r2SCAN predicts that a pair made of Si-site vanadium and C-site B in 4H-silicon carbide (most stable geometry for each charge state) (remark: not checked against measurements) has a defect relaxation volume for q = 0 of 6.2 Å³, a strain derivative of the formation energy in charge state 0 under tensile biaxial strain in the (001) plane of -235 meV/% and a ∂E$_{form}$/∂ε for [100] uniaxial loading with free lateral relaxation, tensile strain positive, charge 0 of -94 meV/%.